Crystal; Case; Functional; Remark; Result
CoCp2 adsorbed on bare W(110); molecular adsorbate, areal density 0.88 nm⁻²; rev-vdW-DF2; "the same calculation in r2SCAN+rVV10 missed its lab check; partly dissociated, with a bond stretched by over 18%"; adsorption energy (negative if bound) -4.76 eV
HBr adsorbed on hydroxylated monoclinic ZrO2(001), with 7.5 bridging OH per nm²; coverage 0.93 per nm², intact; rev-vdW-DF2//r2SCAN+rVV10; "not checked against measurements; at best metastable, as a reacted form is lower in r2SCAN+rVV10"; adsorption energy (negative if bound) -0.35 eV
CF2 on alpha-cristobalite SiO2(101) bearing 4.9 surface Si-H bonds per nm²; molecular adsorbate, areal density 0.61 nm⁻²; ωB97M-V//r2SCAN+rVV10; "not checked against measurements; at best metastable, as a reacted form is lower in r2SCAN+rVV10"; adsorption energy (negative if bound) -0.20 eV
CH4 on chlorinated α-phase Al2O3(0001), terminal Cl density 5.1 nm⁻², bridging OH density 5.1 nm⁻²; molecular adsorbate, areal density 0.73 nm⁻²; HSE06-D3//r2SCAN+rVV10; not checked against measurements; adsorption energy (negative if bound) -0.11 eV
N2H4 adsorbed on Rh(111) precovered with 1.3 (Cp) per nm²; 1.57 nm² cell; RPBE//rev-vdW-DF2; the same calculation in rev-vdW-DF2 missed its lab check on clean surfaces; adsorption energy (negative if bound) -0.32 eV
(CH3)3CNH2 adsorbed on Ru(0001) already carrying 5.9 CH3 adsorbates per square nanometre; periodic surface cell of 1.02 square nanometres; r2SCAN+rVV10//rev-vdW-DF2; the same calculation in rev-vdW-DF2 missed its lab check on clean surfaces; "adsorption energy (negative if bound) -0.84 eV; change in adsorption energy from the clean surface (positive if weaker) 0.81 eV"
MoO2Br2 on the (321) surface of molybdenum precovered with 6.3 bromine atoms per nm²; periodic surface cell of 1.11 square nanometres; r2SCAN+rVV10//rev-vdW-DF2; "the same calculation in rev-vdW-DF2 missed its lab check on clean surfaces; the layer rearranges into a higher form than its reference, and a lower one may exist"; adsorption energy (negative if bound) -4.15 eV
CH3 on Co/Si-terminated CoSi(100) at a CH3 precoverage of 6.8 per nm²; periodic surface cell of 1.17 square nanometres; RPBE//rev-vdW-DF2; "the same calculation in rev-vdW-DF2 missed its lab check on clean surfaces; the layer rearranges into a higher form than its reference, and a lower one may exist"; "adsorption energy (negative if bound) -0.83 eV; change in adsorption energy from the clean surface (positive if weaker) 0.95 eV"
acetic acid adsorbed on Si(100)-(2×1), with one Br on each dimer atom; molecular adsorbate, areal density 0.85 nm⁻²; rev-vdW-DF2//r2SCAN+rVV10; not checked against measurements; adsorption energy (negative if bound) -0.26 eV
hexafluoroacetylacetone (enol form) adsorbed on clean MgO(100); molecular adsorbate, areal density 0.71 nm⁻²; rev-vdW-DF2//r2SCAN+rVV10; "not checked against measurements; at best metastable, as a reacted form is lower in r2SCAN+rVV10; a bond of the surface opens"; adsorption energy (negative if bound) -0.98 eV
Si2H6 on EtCp-precovered (1.9 nm⁻²) Ni/Si-terminated NiSi(111); periodic surface cell of 1.54 square nanometres; RPBE//rev-vdW-DF2; the same calculation in rev-vdW-DF2 missed its lab check on clean surfaces; adsorption energy (negative if bound) 0.28 eV
Al(CH3CH(CH2)CH3)3 adsorbed on Al-terminated RuAl(100) precovered with 1.9 CH3CH(CH2)CH3 per nm²; periodic surface cell of 1.61 square nanometres; RPBE//rev-vdW-DF2; the same calculation in rev-vdW-DF2 missed its lab check on clean surfaces; "adsorption energy (negative if bound) 1.12 eV; change in adsorption energy from the clean surface (positive if weaker) 0.92 eV"
SiBrI3/MoSi2(110) (tetragonal phase, Mo/Si-terminated); -; optB88-vdW//rev-vdW-DF2; the same calculation in rev-vdW-DF2 missed its lab check; "adsorption energy (negative if bound) -3.19 eV; formation energy (against HBr(g), SiH4(g), HI(g) and H2(g)) -6.01 eV"
SiF4 adsorbed on Ir(100); -; r2SCAN+rVV10//rev-vdW-DF2; the same calculation in rev-vdW-DF2 missed its lab check; "adsorption energy (negative if bound) -0.32 eV; formation energy (against HF(g), SiH4(g) and H2(g)) -5.85 eV"
MoOCl4/Ge(100)-p(2×2), clean surface with buckled dimers; molecular adsorbate, areal density 0.78 nm⁻²; RPA@PBEsol//r2SCAN+rVV10; "not checked against measurements; at best metastable, as a reacted form is lower in r2SCAN+rVV10"; adsorption energy (negative if bound) -2.81 eV
SiHCl3(ads) on C54-TiSi2(111) (Si-term., 10.3 Cl/nm² preadsorbed); periodic surface cell of 1.36 square nanometres; RPBE//rev-vdW-DF2; "the same calculation in rev-vdW-DF2 missed its lab check on clean surfaces; the surface itself rearranges; the layer rearranges into a lower form than its reference; the layer has a lower arrangement that the search missed; may include a further rebuilding of the surface"; adsorption energy (negative if bound) 0.26 eV
Si/Ti-terminated Ti5Si3(0001) with adsorbed HCHO; -; optB88-vdW//rev-vdW-DF2; "the same calculation in rev-vdW-DF2 missed its lab check; the program warned about an electronic state"; "adsorption energy (negative if bound) -3.16 eV; formation energy (against CH4(g), H2O(g) and H2(g)) -0.89 eV"
CH4 on the hydrogen-terminated diamond (111) surface (one H per top-layer C atom); molecular adsorbate, areal density 1.14 nm⁻²; RPBE-D3//r2SCAN+rVV10; not checked against measurements; adsorption energy (negative if bound) -0.12 eV
InMe3 adsorbed on bare monoclinic WO3(001); molecular adsorbate, areal density 0.92 nm⁻²; RPBE-D3//r2SCAN+rVV10; "not checked against measurements; partly dissociated, with a bond stretched by over 18%; at best metastable, as a reacted form is lower in r2SCAN+rVV10"; adsorption energy (negative if bound) -0.42 eV
SiMe3(NMe2) adsorbed on AlN(10-10), with one NH2 on each top Al and one H on each top N; molecular adsorbate, areal density 1.08 nm⁻²; HSE06-D3//r2SCAN+rVV10; not checked against measurements; adsorption energy (negative if bound) -0.64 eV
PtF4/PtSi(011) (b < a < c setting, Si-terminated) with 12.7 Pt/nm² preadsorbed; periodic surface cell of 1.58 square nanometres; r2SCAN+rVV10//rev-vdW-DF2; "the same calculation in rev-vdW-DF2 missed its lab check on clean surfaces; the surface itself rearranges; the layer rearranges into a lower form than its reference; an adsorbed state may be short-lived; the layer is metastable"; "adsorption energy (negative if bound) -4.50 eV; change in adsorption energy from the clean surface (positive if weaker) 1.69 eV"
CF2 adsorbed on bare tetragonal SrTiO3(001), SrO-ended; coverage 0.83 per nm², intact; RPBE-D3//r2SCAN+rVV10; "not checked against measurements; partly dissociated, with a bond stretched by over 18%; the real surface's reconstruction is left out; at best metastable, as a reacted form is lower in r2SCAN+rVV10"; adsorption energy (negative if bound) -2.76 eV
hexafluoroacetylacetone (enol) adsorbed on GaN(0001), with OH on three in four of the top Ga atoms and H2O on the rest; molecular adsorbate, areal density 0.95 nm⁻²; ωB97M-V//r2SCAN+rVV10; "not checked against measurements; the slab has an unscreened polarization field; the surface is metastable, as it has a lower form; at best metastable, as a reacted form is lower in r2SCAN+rVV10"; adsorption energy (negative if bound) -0.74 eV
ZnEt2 adsorbed on bare amorphous HfO2; coverage 0.84 per nm², intact; rev-vdW-DF2//r2SCAN+rVV10; "not checked against measurements; one small patch, and a learned potential made the glass; at best metastable, as a reacted form is lower in r2SCAN+rVV10"; adsorption energy (negative if bound) -1.30 eV
GaMe3 adsorbed on fluorinated bixbyite Y2O3(111), with 9.3 F per nm²; molecular adsorbate, areal density 0.52 nm⁻²; RPBE-D3//r2SCAN+rVV10; "not checked against measurements; one of several forms of this termination"; adsorption energy (negative if bound) -1.01 eV
Zr(NMe2)4 adsorbed on a free monolayer of WS2; coverage 0.72 per nm², intact; r2SCAN+rVV10; not checked against measurements; adsorption energy (negative if bound) -0.80 eV
Zr(NMe2)4 adsorbed on fluorinated rutile SnO2(110), with 4.7 terminal F and 4.7 bridging F per nm²; molecular adsorbate, areal density 0.78 nm⁻²; rev-vdW-DF2//r2SCAN+rVV10; "not checked against measurements; a lower structure may have been missed; depends on the slab's thickness; at best metastable, as a reacted form is lower in r2SCAN+rVV10"; adsorption energy (negative if bound) -3.21 eV
SiMe3(NHSiMe3) adsorbed on fluorinated rutile TiO2(110), with 5.2 terminal F and 5.2 bridging F per nm²; coverage 0.87 per nm², intact; r2SCAN+rVV10; "not checked against measurements; the gap nearly closes, so it's sensitive to the cell and method; depends on the slab's thickness; the surface is metastable, as it has a lower form; at best metastable, as a reacted form is lower in r2SCAN+rVV10"; adsorption energy (negative if bound) -0.75 eV
HCl on Ru/Si-terminated CsCl-type RuSi(110) precovered with 8.2 Cl atoms per square nanometre; periodic surface cell of 0.97 square nanometres; r2SCAN+rVV10//rev-vdW-DF2; "the same calculation in rev-vdW-DF2 missed its lab check on clean surfaces; the surface itself rearranges; the layer has a lower arrangement that the search missed; the search may have missed a lower arrangement of the layer"; adsorption energy (negative if bound) -0.22 eV
NF3 on unpassivated GaAs(110); molecular adsorbate, areal density 0.74 nm⁻²; HSE06-D3//r2SCAN+rVV10; "the same calculation in r2SCAN+rVV10 missed its lab check; at best metastable, as a reacted form is lower in r2SCAN+rVV10"; adsorption energy (negative if bound) -0.19 eV
RuO4 adsorbed on hydroxylated β-Ga2O3(010), with 5.8 terminal OH and 5.8 bridging OH per nm²; coverage 0.73 per nm², intact; RPBE-D3//r2SCAN+rVV10; not checked against measurements; adsorption energy (negative if bound) -0.51 eV
BCl3 on unpassivated GaP(110); molecular adsorbate, areal density 0.80 nm⁻²; r2SCAN+rVV10; this method missed its lab check; adsorption energy (negative if bound) -1.42 eV